DFT results

gaseous Sr(OEt)2 / PBE0-D3(BJ) / coordination bond length Sr-O, central atom to ligand: 2.152 angstrom / central Sr atomic charge from intrinsic atomic orbitals: 1.92 e / net Bader charge on the Sr center: 1.64 e